Calculated properties

crystal & symmetry & functional & shear elastic modulus [GPa] & E [GPa] \\
\hline
CaCrO4 & I41/amd & r2SCAN meta-GGA & 31 & 83 \\